Simulation summary

Formula  Space group  Case  Theory  Remark  Result
AlHf  Cmcm  Cl at a vacancy of Al near Al on Hf's site  LAK + defect scattering theory  not checked against measurements  residual resistivity in the dilute limit (averaged over directions) 51.1 μΩ cm per at.%
metallic rhodium (Rh)  Fm3̄m  nitrogen–vacancy defect pair (Nᵢ–V(Rh))  RPBE + defect scattering theory  -  residual resistivity in the dilute limit 4.83 μΩ cm per at.%
Ru2Al3  I4/mmm  interstitial O next to a vacancy of Al, vacancy on the 2a Al site  RPBE + defect scattering theory  not checked against measurements; only metastable, as the same atoms are lower as a pair  residual resistivity in the dilute limit (averaged over directions) 53.7 μΩ cm per at.%
WAl₅  P6₃22  oxygen–vacancy defect pair (Oᵢ–V(W))  r2SCAN + defect scattering theory  not checked against measurements; only the initial slope, as a whole at.% may add far less  residual resistivity in the dilute limit (averaged over directions) 118 μΩ cm per at.%; residual resistivity in the dilute limit (along a) 107 μΩ cm per at.%; residual resistivity in the dilute limit (along c) 139 μΩ cm per at.%
pentatungsten trisilicide (W₅Si₃)  I4/mcm  O at a vacancy of W near W on Si's site, replacing one 8h Si atom  r2SCAN + defect scattering theory  not checked against measurements; spin-orbit coupling would change it  residual resistivity in the dilute limit (averaged over directions) 95.7 μΩ cm per at.%; residual resistivity in the dilute limit (along a) 92.9 μΩ cm per at.%; residual resistivity in the dilute limit (along c) 101 μΩ cm per at.%
copper (Cu)  Fm3̄m  carbon–vacancy defect pair (Cᵢ–V(Cu))  r2SCAN + defect scattering theory  -  residual resistivity in the dilute limit 8.51 μΩ cm per at.%
titanium disilicide (TiSi₂)  Fddd  carbon–vacancy defect pair (Cᵢ–V(Ti)), in a hole beside the vacant site, with a the shortest axis and c the longest  r2SCAN + defect scattering theory  not checked against measurements  residual resistivity in the dilute limit (averaged over directions) 44.4 μΩ cm per at.%; residual resistivity in the dilute limit (along a) 40.1 μΩ cm per at.%; residual resistivity in the dilute limit (along b) 37.7 μΩ cm per at.%; residual resistivity in the dilute limit (along c) 55.3 μΩ cm per at.%
Al8Mo3  C2/m  interstitial N next to a vacancy of Al, vacancy on the 4i Al site whose nearest neighbor is Mo at 2.55 Å, cell with β = 101°  r2SCAN + defect scattering theory  not checked against measurements; only the initial slope, as a whole at.% may add far less  residual resistivity in the dilute limit (averaged over directions) 153 μΩ cm per at.%; residual resistivity in the dilute limit (along a) 124 μΩ cm per at.%; residual resistivity in the dilute limit (along b) 204 μΩ cm per at.%; residual resistivity in the dilute limit (along c) 138 μΩ cm per at.%
Zr3Al  Pm-3m  interstitial C next to a vacancy of Al  LAK + defect scattering theory  not checked against measurements; probably only metastable against splitting into two defects  residual resistivity in the dilute limit 25.5 μΩ cm per at.%